First-principles data

| crystal | symmetry | case | functional | mean distance to the nearest neighbour [Å] | height between the outermost atoms [Å] | mean spacing of the layers [Å] |
|---|---|---|---|---|---|---|
| Sb₂SeTe₂ | No. 6 | ultrathin sheet, 2 layers | PBE+D3(BJ) | 2.938 | 17.15 | 9.845 |